Simulation summary

Crystal; Space group; Method; Result; experimental value
CrRbBr3; P21/c; r2SCAN+rVV10; "D_calc 4.22 g/cm3; decomposition energy ΔEd (compound minus competing phases) -5 meV atom⁻¹; energy of cohesion 3.22 eV per atom"; -
Ni2Cd3Cu2O8; C2/m; r2SCAN meta-GGA; "D_calc 6.87 g/cm3; decomposition energy ΔEd (compound minus competing phases) 100 meV atom⁻¹; energy of cohesion 3.84 eV per atom"; -
Cu2BaGe2; C2/m; r2SCAN meta-GGA; "D_calc 6.27 g/cm3; decomposition energy ΔEd (compound minus competing phases) 42 meV atom⁻¹; energy of cohesion 3.85 eV per atom; electronic DOS g(EF) 0.39 per eV per atom"; -
Ca2Pt2Zn; Fdd2; r2SCAN meta-GGA; "D_calc 8.41 g/cm3; decomposition energy ΔEd (compound minus competing phases) 24 meV atom⁻¹; energy of cohesion 4.33 eV per atom; electronic DOS g(EF) 0.29 per eV per atom"; -
Cs2Rh3Nb3Te12; Pm; r2SCAN+rVV10; "D_calc 5.78 g/cm3; decomposition energy ΔEd (compound minus competing phases) 41 meV atom⁻¹; energy of cohesion 4.09 eV per atom"; -
Ba2SrP2O8; R3m; r2SCAN+rVV10; "D_calc 5.08 g/cm3; decomposition energy ΔEd (compound minus competing phases) 16 meV atom⁻¹; energy of cohesion 6.00 eV per atom"; -
LiBiGeO4; I-4; r2SCAN meta-GGA; "D_calc 6.75 g/cm3; decomposition energy ΔEd (compound minus competing phases) 107 meV atom⁻¹; energy of cohesion 4.42 eV per atom"; -
WCl4; C2/m; r2SCAN+U; "D_calc 4.06 g/cm3; decomposition energy ΔEd (compound minus competing phases) 34 meV atom⁻¹"; WCl4 (orthorhombic): density = 4.624 g/cm³
Ni5LiO5F; P4/mmm; r2SCAN+U; "D_calc 6.10 g/cm3; decomposition energy ΔEd (compound minus competing phases) 35 meV atom⁻¹"; -
Th2Mn3C2As2; I4/mmm; r2SCAN meta-GGA; "D_calc 8.64 g/cm3; decomposition energy ΔEd (compound minus competing phases) 121 meV atom⁻¹; energy of cohesion 5.36 eV per atom; electronic DOS g(EF) 0.48 per eV per atom"; -
CoHF3·H2O; P1; r2SCAN meta-GGA; "D_calc 3.25 g/cm3; decomposition energy ΔEd (compound minus competing phases) 60 meV atom⁻¹; energy of cohesion 3.77 eV per atom"; -
Pd2GeS4; P4/nmm; r2SCAN+rVV10; "D_calc 4.49 g/cm3; energy of cohesion 3.91 eV per atom"; -
AlLaF6; Fm-3m; r2SCAN meta-GGA; "D_calc 3.28 g/cm3; decomposition energy ΔEd (compound minus competing phases) 88 meV atom⁻¹; energy of cohesion 5.70 eV per atom"; -
RbAgC3N3; C222; r2SCAN meta-GGA; "D_calc 1.54 g/cm3; decomposition energy ΔEd (compound minus competing phases) 500 meV atom⁻¹; energy of cohesion 4.79 eV per atom"; -
Co3VTi2; P63/mmc; DFT (PBEsol); "D_calc 7.27 g/cm3; electronic DOS g(EF) 1.48 per eV per atom"; -
PdZrSi; Pnma; DFT (PBE); "D_calc 7.53 g/cm3; decomposition energy ΔEd (compound minus competing phases) -151 meV atom⁻¹; energy of cohesion 5.84 eV per atom; electronic DOS g(EF) 0.09 per eV per atom"; -